Simulation summary

Task: estimate the DFT (r2SCAN) result for Ca10Al6Ge9 (R-3m, #166).
Answer: average atomic basin volume of calcium from Bader analysis 14.9 Å³, average atomic basin volume of aluminum from Bader analysis 13.2 Å³ and average atomic basin volume of germanium from Bader analysis 39.6 Å³

Task: estimate the DFT (r2SCAN) result for Mg2Cu6As5 (I4/mmm, #139).
Answer: average atomic basin volume of magnesium from Bader analysis 7.1 Å³, average atomic basin volume of copper from Bader analysis 13.1 Å³ and average atomic basin volume of arsenic from Bader analysis 24.2 Å³

Q: What does DFT (r2SCAN) give for KLa2NbO6 (C2/m, #12)?
A: The average atomic basin volume of potassium from Bader analysis is 18.3 Å³, the average atomic basin volume of lanthanum from Bader analysis is 18.6 Å³, the average atomic basin volume of niobium from Bader analysis is 10.5 Å³ and the average atomic basin volume of oxygen from Bader analysis is 15.3 Å³.

Task: estimate the DFT (r2SCAN) result for Sc3AlO (Cmmm, #65).
Answer: average atomic basin volume of scandium from Bader analysis 13.3 Å³, average atomic basin volume of aluminum from Bader analysis 33.2 Å³ and average atomic basin volume of oxygen from Bader analysis 11.8 Å³

Q: What does r2SCAN+rVV10 give for RbK2Sn2Cl7 (Imm2)?
A: The average atomic basin volume of rubidium from Bader analysis is 30.2 Å³, the average atomic basin volume of potassium from Bader analysis is 20.8 Å³, the average atomic basin volume of tin from Bader analysis is 24.6 Å³ and the average atomic basin volume of chlorine from Bader analysis is 35.5 Å³.

Q: What does r2SCAN+rVV10 give for Cs3Na2SnP3 (Cmce, #64)?
A: The average atomic basin volume of cesium from Bader analysis is 39.2 Å³, the average atomic basin volume of sodium from Bader analysis is 9.9 Å³, the average atomic basin volume of tin from Bader analysis is 21.9 Å³ and the average atomic basin volume of phosphorus from Bader analysis is 40.0 Å³.

Task: estimate the DFT (r2SCAN) result for NdPdP (P63/mmc).
Answer: average atomic basin volume of neodymium from Bader analysis 18.9 Å³, average atomic basin volume of palladium from Bader analysis 20.3 Å³ and average atomic basin volume of phosphorus from Bader analysis 21.5 Å³

Q: What does DFT (r2SCAN) give for CaBe2N2 (I4/mcm)?
A: The average atomic basin volume of calcium from Bader analysis is 11.9 Å³, the average atomic basin volume of beryllium from Bader analysis is 1.6 Å³ and the average atomic basin volume of nitrogen from Bader analysis is 18.6 Å³.

Q: What does DFT (r2SCAN) give for Sr2NiIr3Ge4 (P-4m2, #115)?
A: The average atomic basin volume of strontium from Bader analysis is 17.0 Å³, the average atomic basin volume of nickel from Bader analysis is 14.9 Å³, the average atomic basin volume of iridium from Bader analysis is 23.9 Å³ and the average atomic basin volume of germanium from Bader analysis is 16.3 Å³.

Q: What does r2SCAN+rVV10 give for Tl3Bi2InS6 (C2/m)?
A: The average atomic basin volume of thallium from Bader analysis is 29.2 Å³, the average atomic basin volume of bismuth from Bader analysis is 22.0 Å³, the average atomic basin volume of indium from Bader analysis is 15.5 Å³ and the average atomic basin volume of sulfur from Bader analysis is 27.1 Å³.

Task: estimate the DFT (r2SCAN) result for Fe5Al3 (Cmmm, #65).
Answer: average atomic basin volume of iron from Bader analysis 15.3 Å³ and average atomic basin volume of aluminum from Bader analysis 7.9 Å³

Q: What does DFT (r2SCAN) give for Na3Cr3VSe8 (R-3m, #166)?
A: The average atomic basin volume of sodium from Bader analysis is 9.6 Å³, the average atomic basin volume of chromium from Bader analysis is 10.7 Å³, the average atomic basin volume of vanadium from Bader analysis is 10.2 Å³ and the average atomic basin volume of selenium from Bader analysis is 31.8 Å³.

Q: What does DFT (r2SCAN) give for NiPt3Ge4 (Pm, #6)?
A: The average atomic basin volume of nickel from Bader analysis is 12.0 Å³, the average atomic basin volume of platinum from Bader analysis is 19.1 Å³ and the average atomic basin volume of germanium from Bader analysis is 14.0 Å³.

Task: estimate the DFT (r2SCAN) result for Ba5RhAg (P21/m).
Answer: average atomic basin volume of barium from Bader analysis 46.2 Å³, average atomic basin volume of rhodium from Bader analysis 44.0 Å³ and average atomic basin volume of silver from Bader analysis 53.2 Å³

Task: estimate the DFT (r2SCAN) result for Rb5Hg19 (I4/m).
Answer: average atomic basin volume of rubidium from Bader analysis 28.6 Å³ and average atomic basin volume of mercury from Bader analysis 32.2 Å³

Task: estimate the DFT (r2SCAN) result for TaV5W4 (P4/mmm, #123).
Answer: average atomic basin volume of tantalum from Bader analysis 18.2 Å³, average atomic basin volume of vanadium from Bader analysis 10.6 Å³ and average atomic basin volume of tungsten from Bader analysis 18.9 Å³

Task: estimate the DFT (r2SCAN) result for ZrNb2Al (Cmcm, #63).
Answer: average atomic basin volume of zirconium from Bader analysis 17.7 Å³, average atomic basin volume of niobium from Bader analysis 18.7 Å³ and average atomic basin volume of aluminum from Bader analysis 21.0 Å³

Q: What does DFT (r2SCAN) give for Zr2MoGa (P4/mmm, #123)?
A: The average atomic basin volume of zirconium from Bader analysis is 15.3 Å³, the average atomic basin volume of molybdenum from Bader analysis is 22.8 Å³ and the average atomic basin volume of gallium from Bader analysis is 21.1 Å³.

Q: What does DFT (r2SCAN) give for Pu5Pt3 (P6_3/mcm, #193)?
A: The average atomic basin volume of plutonium from Bader analysis is 22.7 Å³ and the average atomic basin volume of platinum from Bader analysis is 26.8 Å³.

Q: What does DFT (r2SCAN) give for Ca2Mn12P7 (P-6, #174)?
A: The average atomic basin volume of calcium from Bader analysis is 12.4 Å³, the average atomic basin volume of manganese from Bader analysis is 11.8 Å³ and the average atomic basin volume of phosphorus from Bader analysis is 19.6 Å³.

Q: What does DFT (r2SCAN) give for IrGe (P6_3/mmc, #194)?
A: The average atomic basin volume of iridium from Bader analysis is 19.1 Å³ and the average atomic basin volume of germanium from Bader analysis is 13.2 Å³.

Task: estimate the DFT (r2SCAN) result for Mn2Pd8Te (C2/m, #12).
Answer: average atomic basin volume of manganese from Bader analysis 11.1 Å³, average atomic basin volume of palladium from Bader analysis 16.3 Å³ and average atomic basin volume of tellurium from Bader analysis 18.6 Å³

Q: What does DFT (r2SCAN) give for Y2Cu15Al2 (R-3m, #166)?
A: The average atomic basin volume of yttrium from Bader analysis is 15.0 Å³, the average atomic basin volume of copper from Bader analysis is 13.9 Å³ and the average atomic basin volume of aluminum from Bader analysis is 10.7 Å³.

Task: estimate the DFT (r2SCAN) result for Ba3PbTa2O9 (P-3m1, #164).
Answer: average atomic basin volume of barium from Bader analysis 23.9 Å³, average atomic basin volume of lead from Bader analysis 19.8 Å³, average atomic basin volume of tantalum from Bader analysis 9.1 Å³ and average atomic basin volume of oxygen from Bader analysis 14.2 Å³